* hydroxylated α-Al2O3(0001), with 15.3 bridging OH per nm², F atom (bonded to Si; accepting an H bond from O; one of 2 alike) of intact adsorbed SiF2, coverage 0.73 per nm²: HSE06 ΔSCF on r2SCAN+rVV10 geometries (remark: not checked against measurements) core-level F 1s binding-energy shift (relative to F bonded to Si in gaseous SiF2) -3.28 eV
* Mo(110) with half a monolayer of O adsorbed at three-fold hollows in a (2×1) pattern, F atom (bonded to C; one of 3 alike) of intact adsorbed hexafluorobutadiene, coverage 0.89 per nm²: r2SCAN ΔSCF on r2SCAN+rVV10 geometries (remark: not checked against measurements; a bond of the surface opens) core-level F 1s binding-energy shift (relative to F bonded to C in gaseous C4F6, 1.31 Å from its heavy neighbour, after adding the adsorbate-free surface's work function) -3.70 eV, initial-state part of the F 1s shift (relative to F bonded to C in gaseous C4F6, 1.31 Å from its heavy neighbour, after adding the adsorbate-free surface's work function) -0.89 eV, final-state (screening) part of the F 1s shift (relative to F bonded to C in gaseous C4F6, 1.31 Å from its heavy neighbour, after adding the adsorbate-free surface's work function) -2.81 eV
* amorphous SiO2 bearing 4.1 OH groups per square nanometer, F atom (in a molecule with no bond to the surface; bonded to Cl; accepting an H bond from O; one of 2 alike) of intact adsorbed ClF3, coverage 0.69 per nm²: r2SCAN ΔSCF on r2SCAN+rVV10 geometries (remark: not checked against measurements; one small patch, and a learned potential made the glass; the surface is metastable, as it has a lower form) core-level F 1s binding-energy shift (relative to F bonded to Cl in gaseous ClF3, 1.71 Å from its heavy neighbour) -1.39 eV, initial-state part of the F 1s shift (relative to F bonded to Cl in gaseous ClF3, 1.71 Å from its heavy neighbour) -0.16 eV, final-state (screening) part of the F 1s shift (relative to F bonded to Cl in gaseous ClF3, 1.71 Å from its heavy neighbour) -1.23 eV
* wurtzite GaN in P63mc, F on N's site next to Ge on Ga's site, charge +1, atom: F with 3 Ga at 2.01 to 2.05 Å and 2 N at 2.60 Å, part of the defect: PBEsol ΔSCF on r2SCAN geometries (remark: such values missed their lab check, which had only other elements) core-level F 1s binding-energy shift (relative to F on N's site at charge +2) -1.02 eV